Simulation summary

SevenNet-l3i5+D3(BJ) (machine-learned potential) gives InAl3O6 [Cm] a G_H of 74.05 GPa, a modulus of elasticity (Hill average) of 193.2 GPa, a polycrystalline Poisson's ratio ν (Hill average) of 0.304, an aggregate compressional wave velocity V_P of 7.611 km/s, a S-wave velocity of the polycrystalline material of 4.037 km/s and a Θ_D (elastic) of 610.3 K.